r²SCAN+rVV10 on rescaled rev-vdW-DF2 geometries gives diffusion of subsurface Cl toward the Al-terminated θ-CuAl2(001) surface (1.4 Cl atoms/nm², from its most stable site 2.15 to 4.3 Å deep to that up to 2.15 Å deep) (remark: not checked against measurements; metastable, as a structure with a displaced host atom lies lower) an overall barrier (without zero-point energy) of 0.67 eV.
rev-vdW-DF2 predicts that CH3CH2CH2CH* on Al-terminated Al3Ti(110) has a net Bader charge on the adsorbate of -1.47 e, a work function change on adsorption (one adsorbate per 1.4 nm²) of -0.17 eV and a highest harmonic wavenumber of the adsorbate of 3000 cm-1.
r²SCAN gives a Ga atom (bonded to 4 O; 3.19 Å from the defect) at interstitial H (charge +1; as a hydroxyl; nearest metals Ga at 2.4 Å, Ga at 2.4 Å, Ga at 2.7 Å, Ga at 2.8 Å and Ga at 3.2 Å) in amorphous phase of In-Ga-Zn-O with 1:2:1 cation stoichiometry (remark: such values missed their lab check; a learned potential made the glass; includes a lasting rearrangement of the glass) a quadrupole coupling C_Q of ⁷¹Ga of 12.9 MHz and a field-gradient asymmetry η of 0.32.
HSE06 predicts that fluorine substituting for oxygen in amorphous indium gallium oxide with In:Ga = 3:1 (at an O site originally bonded to Ga at 1.81 Å, Ga at 1.99 Å, In at 2.10 Å, Fermi level at the conduction band minimum, against ½F2 and ½O2) (remark: a learned potential made the glass; not checked against measurements; one site in one model; includes a lasting rearrangement of the glass) has a formation energy (charge -1) of 0.87 eV.
r²SCAN+rVV10 predicts that Hf(OtBu)4 adsorbed on Ru(0001), with a quarter layer of O in hcp hollows (2×2) (coverage 0.57 per nm², intact) (remark: a bond of the surface opens) has a net Bader charge on the adsorbate of 0.10 e and a work function change on adsorption of -1.01 eV.
RPBE//r²SCAN+rVV10 predicts that the etch step (*N)SiF3 + H2(g) → *NH + SiHF3(g) (H2 breaking the last Si-N back bond; once the site has reacted with 2 HF; the site also has a dative bond) on β-Si3N4(0001) with 6.0 NH2 and 6.0 NH per nm² (1.50 nm² cell) (remark: r2SCAN+rVV10 missed its lab check on barriers; the reference surface relaxed to a lower form) has an activation barrier (from the adsorbed state) of 1.91 eV, a transition-state energy (relative to the separated reactants) of 1.94 eV and a reverse barrier (from the adsorbed products) of 1.83 eV.
HSE06 on r²SCAN geometries gives an O atom (neighbours Ga at 1.83 Å (which has 4 O), Ga at 1.86 Å (5 O), Zn at 2.11 Å (5 O); 3.39 Å from the defect) at an O vacancy (charge 0; the missing O was bonded to 2 In and 2 Zn; nearest metals In at 2.0 Å, In at 2.2 Å, Zn at 2.6 Å, Zn at 3.1 Å and In at 3.7 Å) in amorphous phase of In-Ga-Zn-O with 2:1:2 cation stoichiometry (remark: such values missed their lab check; a learned potential made the glass; it may ionize in a larger cell) a quadrupole coupling C_Q of ¹⁷O of 3.78 MHz and a field-gradient asymmetry η of 0.39.
ωB97M-V/C-PCM//B3LYP-D4 gives the aqueous oxidation of the Si-H bond of Si(OSiH3)(SiH3)(OH)-H (a cluster model of silicon with oxygen) by H2O2 (3 further explicit waters, etchant at 1 mol/L, multistep oxidation) (remark: this method missed its lab check; the change with temperature is unreliable) a log10 of the Eyring rate per bond in s⁻¹ (80 °C, 1 mol/L of etchant) of -7.0.
r²SCAN+rVV10 gives a surface O atom (bonded to 4 Zr; 2.5 Å below the surface's top heavy atom; one of 8 alike) of fluorinated monoclinic ZrO2(001), with 7.5 bridging F per nm² a shortest bond length O-Zr of 2.11 Å and a longest bond length O-Zr of 2.28 Å.
PBEsol on HSE06 geometries gives a Si dangling bond (backed by three O) with added O (charge -1; 3.0 Å into the amorphous SiO2 from the interface; nearest its centre are O at 0.8 Å, Si at 0.8 Å and H at 1.6 Å) in a stack of SiO2 on Si(001) (remark: atoms' shifts narrowly missed their lab check; one small model of the interface; a bond of the stack has broken) an initial-state Si 2p binding-energy shift caused by the defect (one atom 3.5 Å from the defect's centre, the higher in value of 2 sorts there) of -0.47 eV, an initial-state Si 2p binding-energy shift caused by the defect (one atom 3.6 Å from the defect's centre) of -0.60 eV, an initial-state O 1s binding-energy shift caused by the defect (one atom 3.7 Å from the defect's centre) of -0.37 eV, an initial-state O 1s binding-energy shift caused by the defect (mean over 2 atoms 3.8 Å from the defect's centre, the lower in value of 2 sorts there) of -0.48 eV, an initial-state O 1s binding-energy shift caused by the defect (one atom 3.8 Å from the defect's centre, the higher in value of 2 sorts there) of -0.39 eV and an initial-state O 1s binding-energy shift caused by the defect (one atom 3.9 Å from the defect's centre) of -0.43 eV.
RPBE//r²SCAN+rVV10 gives the removal of one surface atom as NiCl2(g) on Ni(111) + 19.2 Cl/nm² (adsorbed on the bare surface) (0.62 nm² cell) (remark: not checked against measurements; a lower structure may exist; a rebuilt layer, which a real surface needn't reach; an upper bound; its electronic state is in doubt) a removal energy (at the easiest site found, with any ligands taken from the surface) of 0.21 eV.
r²SCAN predicts that F-43m GaAs containing 8.1×10²⁰ cm⁻³ of Si_As defects (3.7% of As sites) (periodic array of neutral dopants, at the undoped r2SCAN lattice, no spin-orbit coupling) (remark: the same calculation in HSE06 missed its lab check) has a computed change in the band gap (undoped host with as many holes in jellium) of 0.007 eV, a rise of the absorption edge (undoped host with as many holes in jellium) of 0.477 eV, an optical effective mass (undoped host with as many holes in jellium) of 0.415 m_e and a unscreened plasma energy (undoped host with as many holes in jellium) of 1.64 eV.